Task: estimate the MVS result for a Ba₃Pd₂Zn₄(001) slab (space group C2/m) (thickness t = 8.8 Å).
Answer: E_vac − E_F 2.66 eV

Task: estimate the HSE12 result for a Sc₃PtGa₂Al₃(10-10) slab (space group P-62m) (thickness t = 11.5 Å) (remark: doubtful: it includes the strain energy of another functional's geometry).
Answer: specific surface energy 1.85 J/m²

Task: estimate the PBEsol result for a CsRb₄F₅(100) slab (space group C2/m) (thickness t = 11.6 Å).
Answer: EA 1.23 eV

Task: estimate the r2SCAN result for a neutral Ni vacancy in Ti3Ni2Si3 (space group Cmcm) (48-atom cell).
Answer: density of electronic states g(E) within roughly 0.4 eV on either side of the Fermi level 0.619 states/eV per atom

Q: What does PBEsol give for a molybdenum substitutional on tungsten (Mo_{W}) in Ti₃WAl₂ (space group P4/mmm) (1 out of 4)?
A: The density of electronic states g(E) within roughly 0.4 eV on either side of the Fermi level is 0.728 states/eV per atom.

Q: What does MACE-MPA-0 (machine-learned potential) give for CoCu₈ (space group I4/mmm)?
A: The Voigt–Reuss–Hill shear modulus is 50.75 GPa, the VRH Young's modulus is 135.2 GPa, the stiffness matrix element C11 is 221.3 GPa, the stiffness matrix element C12 is 60.79 GPa, the stiffness matrix element C13 is 119.6 GPa and the stiffness matrix element C33 is 164.3 GPa.

Task: estimate the r2SCAN result for Ca substituting for Y (14-fold site) in Mg3Y4Ir (space group P4/mmm) (1 in 16).
Answer: substitution energy 0.23 eV

Q: What does GFN1-xTB (tight binding) give for Ga₄As₃Bi (space group P-43m)?
A: The volume per atom is 27.3 Å³/atom.

Q: What does HSE06 give for a neutral Ag-on-Pd antisite (6-fold site) in PdAgO2 (space group C2/m) (24-atom cell, from the pure elements) (remark: doubtful: it includes the strain energy of another functional's geometry)?
A: The defect formation enthalpy ΔH_f is 3.38 eV.

Task: estimate the LDA result for ZrPdPtSi₂ (space group I-4m2) (remark: doubtful: it includes the strain energy of another functional's geometry).
Answer: ΔH_mix relative to ZrPt₂Si₂ (I4/mmm) and ZrPd₂Si₂ (I4/mmm) -14.82 meV/atom

Task: estimate the r2SCAN result for an oxygen substitutional on nitrogen (O_{N}) in Sr₄CaB₃N₆ (space group Im-3m) (1 out of 12).
Answer: lattice parameter along the a axis 7.572 Å, avg. dopant–NN distance 1.502 Å and volume change per atom -1.671 %

Task: estimate the HSE06 result for a bismuth substitutional on tungsten (Bi_{W}) (next to 5 S and 1 Te) in a sheet of W₂S₃Te (1 out of 12).
Answer: calculated widest band gap in the vicinity of the Fermi level 0.552 eV, calculated HOMO-LUMO gap 0.552 eV, net spin magnetic moment per cell 1 Bohr magnetons and largest atomic spin magnetic moment 0.276 Bohr magnetons

Task: estimate the PBEsol result for a chlorine substitutional on carbon (Cl_{C}) in orthorhombic Mo₂C (1 out of 8).
Answer: density of electronic states g(E) within roughly 0.4 eV on either side of the Fermi level 0.593 states/eV per atom

Q: What does HSE12s give for a neutral Cu vacancy in ZrCuGa (space group Imm2) (24-atom cell)?
A: The density of electronic states g(E) within roughly 0.4 eV on either side of the Fermi level is 0.537 states/eV per atom.

Q: What does PBEsol give for Ca₂HfBiO₆ (space group C2/m)?
A: The volume per atom is 13.7 Å³/atom.

Task: estimate the r2SCAN result for HfZr₅Au₂N₂ (space group I4/mmm).
Answer: density ρ 10.05 g/cm3, mean nearest-neighbour distance 2.393 Å, lattice parameter along the a axis 6.287 Å, c-axis lattice parameter 8.835 Å, average distance d_avg from Hf to the 2 nearest atoms 2.177 Å and average distance d_avg from Zr to the 2 nearest atoms 2.226 Å